1. scandium oxyhydroxide in Cmc21: r2SCAN+rVV10 exfoliation energy 51.3 meV/Å²
2. GaAsTe in Pmc21: rev-vdW-DF2 exfoliation energy 14.2 meV/Å²
3. Re2VO8 in P-3m1: r2SCAN+rVV10 exfoliation energy 30.8 meV/Å²
4. Nb2O2BrF5 in P1: r2SCAN+rVV10 exfoliation energy 8.9 meV/Å², depth of a free layer's lowest empty level below the vacuum's 6.41 eV
5. Te2SO7 in Pmn21: r2SCAN+rVV10 exfoliation energy 45.6 meV/Å²
6. AlCuP2Se6 in R3: r2SCAN+rVV10 exfoliation energy 17.8 meV/Å²
7. TmHCl2 in P63/mmc: optB86b-vdW (remark: 4f levels left out) exfoliation energy 17.5 meV/Å², depth of a free layer's highest filled level below the vacuum's 7.39 eV, calculated excess of a free layer's least direct gap over its band gap 0.12 eV, calculated excess of a free layer's band gap over the crystal's 0.36 eV, step in the vacuum level across a free layer 0.00 eV
8. SbAsTe4 in P21: r2SCAN+rVV10 exfoliation energy 28.3 meV/Å²
9. Ge3HS5Cl in P1: r2SCAN+D4 exfoliation energy 8.7 meV/Å²
10. strontium iodate in P-3: r2SCAN+rVV10 exfoliation energy 47.2 meV/Å², exfoliation energy without the dispersion term 30.6 meV/Å²
11. InLiP2Se6 in C2: vdW-DF-cx exfoliation energy 18.0 meV/Å², depth of a free layer's highest filled level below the vacuum's 5.78 eV, net moment of a free layer 0 μB per nm², calculated excess of a free layer's least direct gap over its band gap 0.23 eV, calculated excess of a free layer's band gap over the crystal's 0.28 eV
12. RbKO in R-3m: vdW-DF3-opt2 exfoliation energy 6.7 meV/Å²
13. Y(OH)F2·H2O in Pnma, orbitals: F H O Y: r2SCAN+rVV10 exfoliation energy 73.4 meV/Å², share of F s at the top of a free layer's filled states 0.0 %, share of F p at the top of a free layer's filled states 14 %, share of H s at the top of a free layer's filled states 0.0 %, share of O s at the top of a free layer's filled states 0.0 %, share of O p at the top of a free layer's filled states 82 %